α-AlF3(01-12) plus one AlF3 unit, reaction Al* + 3 F* + HCl(g) → AlF2Cl(g) + HF(g) at the added Al atom (originally bonded to 5 F), 1.92 nm² cell; RPBE//r²SCAN+rVV10 (remark: r2SCAN+rVV10 missed its lab check on which materials etch); ΔE_rxn per atom removed (overall reaction): 2.01 eV
ZnF2(110) with an extra ZnF2 formula unit, reaction Zn* + 2 F* + Hhfac(g) → ZnF(hfac)(g) + HF(g) at the added Zn atom (originally bonded to 5 F), 1.65 nm² cell; RPBE//r²SCAN+rVV10 (remark: r2SCAN+rVV10 missed its lab check on which materials etch); ΔE_rxn per atom removed (overall reaction): 0.48 eV
rutile-structured SnO2(110) after surface fluorination to 9.3 F/nm², reaction Sn* + 4 F* + Hhfac(g) → Sn vacancy + SnF3(hfac)(g) + HF(g) at a top Sn atom (originally bonded to 5 O and 1 F), 1.29 nm² cell; RPBE//r²SCAN+rVV10 (remark: r2SCAN+rVV10 missed its lab check on which materials etch; sensitive to the slab's thickness); ΔE_rxn per atom removed (overall reaction): 2.80 eV
(100) HfF4, reaction Hf* + 4 F* + 2 SiH4(g) → Hf vacancy + HfH2F2(g) + 2 SiH3F(g) at a top Hf atom (originally bonded to 6 F), 1.52 nm² cell; HSE06-D3(BJ)//r²SCAN+rVV10 (remark: r2SCAN+rVV10 missed its lab check on which materials etch); ΔE_rxn per atom removed (overall reaction): 5.33 eV
bulk NiCl2 crystal (R-3m), etch reaction NiCl2(s) + H2(g) → NiHCl(g) + HCl(g); rev-vdW-DF2//r²SCAN+rVV10 (remark: only r2SCAN+rVV10 has a lab check's verdict); ΔE_rxn per atom removed (overall reaction): 3.66 eV
fluorinated wurtzite ZnO(10-10), with 11.9 F per nm², reaction Zn* + 2 F* + SiH4(g) → Zn vacancy + ZnHF(g) + SiH3F(g) at a top Zn atom (originally bonded to 4 F and 1 O), 1.34 nm² cell; ωB97M-V//r²SCAN+rVV10 (remark: r2SCAN+rVV10 missed its lab check on which materials etch; the surface is metastable, as it has a lower form); ΔE_rxn per atom removed (overall reaction): 1.75 eV
(001) SnF4, reaction Sn* + 4 F* + CH3OH(g) → Sn vacancy + SnF3(OCH3)(g) + HF(g) at a top Sn atom (originally bonded to 6 F), 1.65 nm² cell; RPBE//r²SCAN+rVV10 (remark: r2SCAN+rVV10 missed its lab check on which materials etch); ΔE_rxn per atom removed (overall reaction): 1.72 eV
pristine bixbyite In2O3(111) surface, reaction In* + 3 HCl(g) + NMe3(g) → In vacancy holding 3 H + InCl3(NMe3)(g) at a top In atom (originally bonded to 5 O), 1.78 nm² cell; ωB97M-V//r²SCAN+rVV10 (remark: not checked against measurements; the last uptake includes an O atom's return to its site); ΔE_rxn per atom removed (overall reaction): -2.96 eV
(010) YF3, reaction Y* + 3 F* + SiH4(g) → Y vacancy + YHF2(g) + SiH3F(g) at a top Y atom (originally bonded to 8 F), 1.66 nm² cell; rev-vdW-DF2//r²SCAN+rVV10 (remark: r2SCAN+rVV10 missed its lab check on which materials etch); ΔE_rxn per atom removed (overall reaction): 6.86 eV
a-Al2O3 with 7.2 F/nm², reaction Al* + 3 F* + 2 H2(g) → Al vacancy + AlH2F(g) + 2 HF(g) at a top Al atom (originally bonded to 2 O and 2 F), 1.11 nm² cell; HSE06-D3(BJ)//r²SCAN+rVV10 (remark: r2SCAN+rVV10 missed its lab check on which materials etch; one patch of a glass that a learned potential made; the surface is metastable, as it has a lower form); ΔE_rxn per atom removed (overall reaction): 6.32 eV
HfF4(100), reaction Hf* + 4 F* + TMEDA(g) → Hf vacancy + HfF4(TMEDA)(g) (TMEDA = tetramethylethylenediamine) at a top Hf atom (originally bonded to 6 F), 1.52 nm² cell; HSE06-D3(BJ)//r²SCAN+rVV10 (remark: not checked against measurements); ΔE_rxn per atom removed (overall reaction): 1.30 eV
GaF3(01-12) slab at its fivefold-coordinated site, reaction Ga* + 3 F* + Ga(NMe2)3(g) → Ga vacancy + GaF2(NMe2)(g) + GaF(NMe2)2(g) at a top Ga atom (originally bonded to 5 F), 2.01 nm² cell; rev-vdW-DF2//r²SCAN+rVV10 (remark: r2SCAN+rVV10 missed its lab check on which materials etch); ΔE_rxn per atom removed (overall reaction): 3.23 eV
bulk ZrF4 crystal (C2/c), etch reaction ZrF4(s) + THF(g) → ZrF4(THF)(g); HSE06-D3(BJ)//r²SCAN+rVV10 (remark: only r2SCAN+rVV10 has a lab check's verdict); ΔE_rxn per atom removed (overall reaction): 1.36 eV
pristine bixbyite Y2O3(111) surface, reaction Y* + 3 HCl(g) + NH3(g) → Y vacancy holding 3 H + YCl3(NH3)(g) at a top Y atom (originally bonded to 5 O), 1.94 nm² cell; ωB97M-V//r²SCAN+rVV10 (remark: not checked against measurements); ΔE_rxn per atom removed (overall reaction): -1.59 eV
bulk Ga2O3 crystal (C2/m), etch reaction 1/2 Ga2O3(s) + 3 Hacnac(g) → Ga(acnac)3(g) + 1.5 H2O(g) (acnac = 4-iminopent-2-en-2-olate); ωB97M-V//r²SCAN+rVV10 (remark: only r2SCAN+rVV10 has a lab check's verdict); ΔE_rxn per atom removed (overall reaction): 0.38 eV
fluorinated (-111)-oriented slab of monoclinic ZrO2 with 18.0 × 10¹⁴ fluorine atoms per cm², reaction Zr* + 4 F* + 2 CO(g) → Zr vacancy + ZrF4(CO)2(g) at a top Zr atom (originally bonded to already come out onto the surface, 6.4 Å from its site, and has 6 F), in a rebuilt form of the surface, 1.33 nm² cell; HSE06-D3(BJ)//r²SCAN+rVV10 (remark: not checked against measurements; the surface has many rebuilt forms, and lower ones may exist; the surface is metastable, as it has a lower form); ΔE_rxn per atom removed (overall reaction): 1.93 eV